According to r²SCAN+rVV10, the Ge2 Se1 Zn1 (11-20) surface [R3m, no. 160] has a surface energy of 0.92 J m-2. At the DFT-r2SCAN level, the dolomite-type MgSn(BO3)2 (2-1-16) surface shows a surface energy of 1.27 J m-2.